DFT results

Within vdW-DF-cx, Ga$_3$PAs$_2$(1 0 0) (C2, #5) (slab thickness = 11.8 Å) is found to have a calculated VBM–CBM gap of 0.99 eV.
Within HSE06+D3, Sn$_2$PtSe$_5$S (Cm, #8) is found to have a calculated VBM–CBM gap of 1.40 eV.
Sc$_3$Pd$_7$(1 0 0) (C2/m, #12) (slab thickness = 14.1 Å) was studied in r2SCAN+SOC (remark: doubtful: it includes the strain energy of another functional's geometry), where its surface energy σ equals 1.52 J m⁻².
LaInZnTeSe2 (Pm) was studied in PBEsol, where its electron effective mass m* equals 0.25 m_0.
A neutral W vacancy (next to 3 S and 3 Se) in W3MoS6Se2 (P-6m2) (36-atom cell, from the pure elements) was studied in LDA (remark: doubtful: it includes the strain energy of another functional's geometry), where its formation energy E$_f$ equals 5.39 eV.
Within CAM-B3LYP, MoWOsTe$_4$ (P$\bar{1}$, #2) (remark: doubtful: it includes the strain energy of another functional's geometry) is found to have a mixing energy relative to Mo$_2$OsTe$_4$ and W$_2$OsTe$_4$ in the P$\bar{1}$ structure of -5.075 meV per atom.
A vanadium-on-titanium substitution in HfTiN$_2$O (I4mm, #107) (site fraction 1/5) was studied in PBEsol, where its ΔE$_{sub}$ equals 2.02 eV.
Within r2SCAN+D3(BJ)-ATM, Hf$_5$MoRu$_4$(1 1 0) (P4/mmm, #123) (slab thickness = 4.5 Å) is found to have a density of states within about 0.2 eV of the Fermi energy of 0.684 states/eV per atom.
Al$_2$Te$_5$ (C2/m, #12) was studied in rVV10, where its mean atomic volume equals 33.3 Å3/atom.
Au$_5$Sn$_4$(0 0 1) (I4/m, #87) (slab thickness = 6.1 Å) was studied in HSE06 (remark: doubtful: the k-mesh, or the interpolation on it, may be too coarse), where its density of states within about 0.2 eV of the Fermi energy equals 0.287 states/eV per atom.
Within PBEsol, the neutral aluminum vacancy (V$_{Al}$) (next to 2 Ag, 4 Al and 6 Ti) in Ti$_3$AgAl$_4$ (P2/m, #10) (periodic cell with 32 atoms) is found to have a density of states within about 0.4 eV of the Fermi energy of 0.785 states/eV per atom.
Within HISS, InCu$_3$O$_2$(0 1 0) (Cmce, #64) (slab thickness = 11.0 Å) is found to have a calculated lowest direct band-gap energy E$_{dir}$ of 1.135 eV.
The (010) surface of InAlTe3 (P21/c) (12.2 Å film) was studied in HSE06, where its calculated lowest direct band-gap energy E$_{dir}$ equals 1.588 eV.
La2Se2HF (P-6m2) was studied in PBE0, where its calculated largest spacing between adjacent energy levels near the Fermi level equals 3.320 eV and its calculated electronic gap between occupied and empty levels equals 3.320 eV.
potassium germyl (P2$_1$/m, #11) was studied in MVS, where its directionally averaged hole effective mass (harmonic mean) equals 1.200 m_0.
Within PBEsol, La$_3$Rh$_4$Ga$_2$(0 1 0) (C2/m, #12) (slab thickness = 4.2 Å) is found to have an E$_{vac}$ − E$_F$ of 3.33 eV.